DFT results

Within r2SCAN+rVV10, a C atom (in C2H7NSi; bonded to 3 H and N; one of 2 alike) of reacted SiH3(NMe2) (split into C2H7NSi (on Ir and O), H (on Ir) and OH (with O from the slab, with no bond to the surface)) on Ir(111), with a quarter layer of O in fcc hollows (2×2) (coverage 0.98 per nm²) (remark: other products may be lower) is found to have a d_C-H of 1.09 Å, a d_C-N of 1.48 Å and a height relative to the topmost heavy atom of the surface before adsorption of 1.7 Å.
Within r2SCAN+rVV10, a C atom (in CH3; bonded to 3 H, and to Si of the surface) of reacted GaMe3 (split into C2H6Ga (on Si) and CH3 (on Si)) on clean Si(111)-(2×2) adatom–rest-atom surface (0.65 nm⁻² coverage) (remark: the real surface's full reconstruction is left out; other products may be lower) is found to have a d_C-H of 1.09 Å, an adsorbate–substrate bond distance d(C–Si) of 1.88 Å and a height relative to the topmost heavy atom of the surface before adsorption of 2.1 Å.